First-principles data

compound & symmetry & case & theory & ΔH$_{f}$ [eV atom⁻¹] & expt. \\
\hline
LiGdHfO$_{4}$ & No. 62 & - & r2SCAN+rVV10 & -3.49 & - \\
Nb$_{4}$V$_{12}$BeB$_{9}$ & No. 124 & - & r2SCAN & -0.62 & - \\
Ti$_{2}$TaCN$_{2}$ & No. 164 & - & r2SCAN & -1.36 & - \\
calcium difluoride & No. 62 & - & r2SCAN & -4.21 & CaF2 (fluorite, Fm-3m): formation enthalpy = -1219.6 kJ/mol (298.15 K) \\
Ba3Sb2 & Pnma & - & r2SCAN+rVV10 & -1.30 & Ba3Sb2 (phase not stated): formation enthalpy = -175 kcal/mol, or -1.518 eV/atom (298 K) \\
Sr$_{2}$Lu$_{2}$O$_{5}$ & No. 55 & treated as non-magnetic & r2SCAN & -3.44 & - \\
GaTi$_{4}$N$_{3}$ & No. 194 & - & r2SCAN & -1.65 & - \\
CoGe$_{7}$ & No. 166 & - & r2SCAN & 0.04 & - \\
La$_{3}$Hf$_{4}$N$_{3}$ & No. 149 & - & r2SCAN & -1.05 & - \\
Bi$_{3}$Sb$_{5}$Te$_{3}$Se$_{9}$ & No. 11 & - & r2SCAN+rVV10 & -0.29 & - \\
boron bismuthide & No. 12 & - & r2SCAN+rVV10 & 0.06 & - \\
Mg3WP4 & P-6m2 & - & r2SCAN+rVV10 & -0.43 & - \\
Ba3ScInN4 & C2/c & - & r2SCAN & -0.89 & - \\
Lu2Ta3ReRu8OsSn5 & P1 & - & r2SCAN & -0.43 & - \\
Bi$_{2}$GeTe$_{4}$ & No. 166 & - & r2SCAN+D4 & -0.19 & formation enthalpy = -149.8 kJ/mol (298 K, EMF) \\
NiIr2O5 & Cm & - & r2SCAN+U & -1.05 & - \\
BaV$_{2}$As$_{2}$ & No. 139 & - & r2SCAN & -0.88 & - \\
Zr$_{2}$SnO$_{5}$ & No. 14 & - & r2SCAN+rVV10 & -3.19 & - \\
gallium antimonate & No. 18 & treated as non-magnetic & r2SCAN & -1.78 & - \\
CaNiIn$_{2}$O$_{5}$ & No. 63 & - & r2SCAN+U & -2.07 & - \\
In$_{2}$Ge$_{2}$S$_{3}$ & No. 17 & - & r2SCAN+rVV10 & -0.35 & - \\
Ba3ZnP3 & Cmce & no spin & r2SCAN & -1.05 & - \\
ScNi$_{2}$Pd$_{4}$ & No. 51 & - & r2SCAN & -0.47 & - \\
Y2TiN2 & P1 & - & r2SCAN & -1.55 & - \\